Calculated properties

Task: estimate the DFT-HSE06 result for a Va(O)-Va(Si) pair in α-quartz SiO2 (most stable configuration of each charge state) (remark: depends on the cell's size; not checked against measurements).
Answer: pressure coefficient of the transition level's height above the valence band (0/-1) 92 meV/GPa and pressure coefficient of the transition level's depth below the conduction band (0/-1) 14 meV/GPa